Simulation summary

splitting of a free PbOCl2 molecule into neutral PbCl2 and O fragments
functional: r²SCAN-D4//ωB97X-D3(BJ)
remark: not checked against measurements
0 K bond dissociation energy: 1.08 eV

the gas-phase dissociation CoCl(CO) → Co(CO) + Cl
functional: ωB97M-V//ωB97X-D3(BJ)
remark: not checked against measurements; spin-contaminated
0 K bond dissociation energy: 4.72 eV

the gas-phase dissociation Au(N2) → Au + N2
functional: ωB97M-V//ωB97X-D3(BJ)
remark: not checked against measurements
0 K bond dissociation energy: 0.02 eV

splitting of a free CF3CH2CF3 molecule into neutral CF3CHCF3 and H fragments, parent molecule: 1,1,1,3,3,3-hexafluoropropane
functional: ωB97M-V//ωB97X-D3(BJ)
remark: not checked against measurements
0 K bond dissociation energy: 4.48 eV

gas-phase dissociation SnMe2Br2 → SnMe2Br + Br
functional: B2GP-PLYP-D3(BJ)//ωB97X-D3(BJ)
remark: not checked against measurements
0 K bond dissociation energy: 3.47 eV

splitting of a free GaCl2I molecule into neutral GaCl2 and I fragments
functional: CCSD(T)//ωB97X-D3(BJ)
remark: not checked against measurements
0 K bond dissociation energy: 2.91 eV

splitting of a free MoSCl2 molecule into neutral MoSCl and Cl fragments
functional: CCSD(T)//ωB97X-D3(BJ)
remark: not checked against measurements; some of this molecule's thresholds have a large triples correction
0 K bond dissociation energy: 4.10 eV

gas-phase dissociation Se(SiMe3)F → SeF + SiMe3
functional: r²SCAN-D4//ωB97X-D3(BJ)
remark: not checked against measurements
0 K bond dissociation energy: 3.25 eV

gas-phase dissociation BF3(SMe2) → BF3 + Me2S
functional: CCSD(T)//ωB97X-D3(BJ)
remark: not checked against measurements
0 K bond dissociation energy: 0.37 eV

splitting of a free AsF3 molecule into neutral AsF2 and F fragments
functional: ωB97M-V//ωB97X-D3(BJ)
remark: not checked against measurements
0 K bond dissociation energy: 4.96 eV

splitting of a free CClBr2I molecule into neutral CBr2I and Cl fragments
functional: B2GP-PLYP-D3(BJ)//ωB97X-D3(BJ)
remark: not checked against measurements
0 K bond dissociation energy: 2.82 eV

gas-phase dissociation MgMeCl → MgCl + CH3
functional: r²SCAN-D4//ωB97X-D3(BJ)
remark: not checked against measurements
0 K bond dissociation energy: 2.46 eV

gas-phase dissociation InH2(SiMe3) → InH(SiMe3) + H
functional: CCSD(T)//ωB97X-D3(BJ)
remark: not checked against measurements
0 K bond dissociation energy: 2.96 eV

splitting of a free HOCl molecule into neutral ClO and H fragments
functional: r²SCAN-D4//ωB97X-D3(BJ)
remark: not checked against measurements
0 K bond dissociation energy: 3.76 eV

gas-phase dissociation BMe2(NEt2) → BMe2 + NEt2
functional: ωB97M-V//ωB97X-D3(BJ)
remark: not checked against measurements
0 K bond dissociation energy: 5.31 eV

splitting of a free MoH2F2 molecule into neutral MoHF2 and H fragments
functional: CCSD(T)//ωB97X-D3(BJ)
remark: not checked against measurements; a ground state's spin is unsure
0 K bond dissociation energy: 2.56 eV